DFT results

At the GW (G0W0 from PBE) level, CdI2-type tin diselenide (under uniaxial strain of -3% in the [1-100] direction) shows a calculated band-gap energy of 0.63 eV. In the lab, unstrained SnSe2 (trigonal, P-3m1) shows a band gap of 0.97 eV (indirect).
According to PBE+D3, ordered ZnS0.5Se0.5 (space group P-4m2) (remark: doubtful: it includes the strain energy of another functional's geometry) has a formation enthalpy of -0.78 eV atom⁻¹.
According to Stillinger-Weber (force field), a freestanding sheet of MoSeTe (+2.4% in-plane biaxial strain) has a total energy per atom referenced to zero strain of 13.82 meV/atom and an average in-plane stress σ_2D (+ tensile, − compressive) of 2.562 N/m.
According to GGA-PBE, TiNb3Ru4 (space group Cmmm) (under uniaxial strain of -2% in the [100] direction) has a longest Nb–neighbour distance in the first coordination sphere of 3.287 Å and an average strain perpendicular to the loading direction of 0.826 %.
At the GGA-PBE level, ordered Ba0.5Sr0.5Pt5 (space group P6/mmm) (biaxial ε_∥ = +2%, (0001) plane) shows a lattice constant a of 5.648 Å, a lattice parameter c of 8.631 Å, a crystal density of 15.15 g cm⁻³, an average nearest-neighbor distance of 2.794 Å, a shortest Ba–X distance (X in the first shell) of 3.261 Å and a longest Ba–neighbour distance in the first coordination sphere of 3.559 Å.
According to r²SCAN, ZrTi2N3 (space group C2/m) (+2.4% biaxial strain in the (010) plane) has a calculated band-gap energy of 0.00 eV.
At the MACE-MPA-0 (machine-learned potential) level, rock-salt TiC (space group Fm-3m) shows a K_0 of 275 GPa. As measured, TiC (Fm-3m) has a bulk modulus of 242 GPa (rock-salt).
According to r²SCAN, HfNb3Se5O3 (space group Pmm2) (remark: doubtful: it includes the strain energy of another functional's geometry) has a formation enthalpy of -1.61 eV atom⁻¹.
At the GGA-PBE level, CdSeO4 (cadmium selenate) (space group Cmcm) shows a longest Cd–neighbour distance in the first coordination sphere of 2.377 Å.
According to DFT-LDA, a freestanding sheet of BiSbI6 (-1% uniaxial strain along the shortest lattice vector) has a calculated band-gap energy of 2.28 eV.
At the GGA-PBE level, ordered In0.5Ga0.5As (space group P3m1) (remark: doubtful) shows an elastic tensor component C44 of 25.13 GPa, a Poisson's ratio (Hill) of 0.272, a H_V (empirical estimate) of 4.287 GPa, a v_L (polycrystal) of 4.176 km s⁻¹, a transverse wave speed c_T in a polycrystalline solid of 2.337 km s⁻¹ and a Θ_D (elastic) of 259.1 K.
According to PET-OMat-S (machine-learned potential), Fe2Pt3Ni3 (space group P-4m2) has a formation enthalpy of -0.19 eV atom⁻¹.
At the GGA-PBE level, Ta4PBr (space group P4mm) shows a formation enthalpy of -0.27 eV atom⁻¹.
According to PBE+D3(BJ), Al2Se3 (aluminum selenide) (space group P-3m1) (under uniaxial strain of +2.4% in the [1-100] direction) (remark: doubtful: the gap is so narrow that the bands may be inverted) has a m_h* (harmonic average over directions) of 0.374 m₀.
According to GGA-PBEsol, ordered Sc0.8In0.2N (space group I4/mmm) (under uniaxial strain of +2% in the [110] direction) has a volume of 11.6 A^3/atom.
According to PBE+D3(BJ)+SOC, Ga3P2As (space group P3m1) (6 GPa) has a calculated band-gap energy of 1.16 eV.
At the GGA-PBEsol level, GaAlNAs (space group Pmm2) (under uniaxial strain of -3% in the [001] direction) shows a longest As–neighbour distance in the first coordination sphere of 2.376 Å and an average strain perpendicular to the loading direction of 1.132 %.
According to r2SCAN0, SnO2 (tin dioxide) (space group P4_2/nmc) has a calculated direct gap E_g,dir of 3.841 eV. In experiments on SnO2 (rutile, P42/mnm), the band gap is 3.5 eV.
According to optB86b-vdW, Cd4S2SeTe (space group P4mm) has a volume of 23.8 A^3/atom.
According to GGA-PBEsol, ScInGa2O6 (space group Cm) (+3% (001) biaxial strain, out-of-plane dimension fixed) (remark: doubtful) has a m_h* (harmonic average over directions) of 4.828 m₀ and a total energy per atom referenced to zero strain of 19.97 meV/atom.
At the GGA-PBE level, MnFe2 (space group P-3m1) shows a density of states within about 0.2 eV of the Fermi energy of 1.200 states/eV per atom, a mean carrier speed at the Fermi energy of 2.799 10⁵ m/s, a spin polarisation near the Fermi level of 51.97 % and a maximum local spin moment of 2.099 μB.
At the GGA-PBEsol level, InBNSb (space group R3m) (remark: without LO-TO splitting) shows a top zone-centre optical mode of 891 cm⁻¹.
According to DFT-LDA, Al4ZrC4 (space group P-3m1) has a calculated band-gap energy of 0.00 eV.
According to revPBE, Sn4Ge3 (space group C2/m) has a volume of 26.0 A^3/atom.